[r2SCAN+rVV10] barium telluride Ba2Te3 (No. 2): E_f = -1.63 eV/atom
[r2SCAN+U] Fe5SiO8 (No. 160): E_f = -1.89 eV/atom
[DFT-r2SCAN] FeB-type hafnium monosilicide: E_f = -0.86 eV/atom [experiment: formation enthalpy -142 kJ/mol (298 K)]
[DFT-r2SCAN] In3AgSb2Te2 (No. 42), NSP calculation: E_f = -0.28 eV/atom
[DFT-PBEsol] tantalum iron germanide TaFeGe (No. 62): E_f = -0.39 eV/atom
[DFT-r2SCAN] Fe14AlGe (Cmmm): E_f = -0.05 eV/atom
[DFT-r2SCAN] indium aluminum arsenide InAl2As3 (No. 9): E_f = -0.54 eV/atom
[DFT-HSE06] zirconium platinum germanide ZrPtGe (No. 62), NSP calculation: E_f = -1.17 eV/atom